Within GGA-PBEsol, In4N2PSb in P3m1 is found to have a mean atomic volume of 22 A^3/atom.